Computed values

## Rb₂HgSnTe₄ [I4̄2m], hole-type charge carriers
r2SCAN with spin–orbit coupling results
remark: The undoped crystal's own electrons and holes change the coefficient by 10 μV/K or more up to 10¹⁸ per cm³ at 600 K and up to 10¹⁹ at 900 K, and the second set's often at heavier doping and lower temperature too. Those values, of which some even have their sign reversed, hang on the gap, and on giving electrons and holes the same relaxation time. r2SCAN usually makes a gap too narrow. HSE06 gives these bands a gap of 1.00 eV
peak τ-scaled power factor σS²/τ at room temperature under the constraint abs(S) ≥ 100 μV K⁻¹: 7.2 ×10¹⁰ W/(m K² s)

## Nd₃CuSnS₇ [P6₃]
r²SCAN results
frequency of the most intense Raman mode: 345 1/cm
percent area of the most intense Raman band: 46
Raman efficiency of the strongest peak: 2600 ×10⁻⁹ per cm per sr
Raman scattering efficiency dS/dΩ summed over all modes: 5700 ×10⁻⁹ per cm per sr
average electronic permittivity ε_el: 7.03